DFT results

Within HSE06, LaH2F (P63mc) is found to have a mixing enthalpy with respect to P63/mmc LaF3 and P63/mmc LaH3 of 42.24 meV atom⁻¹.